DFT results

formula  theory  remark  result
Cl diffusion along the bcc-Mo Σ13 (431)[-111] symmetrical tilt grain boundary  DFT-PBEsol  the same calculation in r2SCAN missed its lab check  diffusion activation energy along [-111], including any defect formation 0.76 eV; diffusion activation energy along [2-57], including any defect formation 2.47 eV; minimum activation energy over directions, referenced to bulk diffusion -2.41 eV; ΔQ + E_seg for the direction of lowest activation energy, with ΔQ = Q_gb − Q_bulk -3.91 eV
grain boundary diffusion of F along the Σ5 (310)[001] symmetric tilt grain boundary in fcc Ir  DFT-r2SCAN  this method missed its lab check  diffusion activation energy along [001], including any defect formation 2.35 eV; diffusion activation energy along [1-30], including any defect formation 1.48 eV; minimum activation energy over directions, referenced to bulk diffusion -1.46 eV; ΔQ + E_seg for the direction of lowest activation energy, with ΔQ = Q_gb − Q_bulk -3.20 eV